- monolayer NbOCl2 in the NbOI2 structure, biaxial strain ε = -4%, relaxation started from a polar configuration: r²SCAN+rVV10 (remark: this method missed its lab check; it has no polar well) polar displacement of the metals along the metal-oxygen chain axis 0.000 Å
- an NbOI2-type monolayer of NbOBr2, at +2% biaxial strain, relaxed from a polar start: r²SCAN+rVV10 (remark: this method missed its lab check) polar displacement of the metals along the metal-oxygen chain axis 0.178 Å
- NbOI2-type phase of monolayer NbOI2, at +2% strain along the metal-oxygen chain axis with the other axis held, relaxed from a polar start: GGA-PBEsol (remark: the same calculation in r2SCAN+rVV10 missed its lab check) polar displacement of the metals along the metal-oxygen chain axis 0.146 Å